A hydrogen–arsenic defect pair (H(i)–As(C)) in diamond (C) (M_tot = 0 μ_B at q = +2, M_tot = 1 μ_B at q = +1) was studied in HSE06 (remark: the pair isn't bound at some charges), where its total mass-weighted distortion ΔQ (+2/+1) equals 1.59 amu^½ Å and its largest single-atom relaxation between charge states +2 and +1 equals 0.66 Å.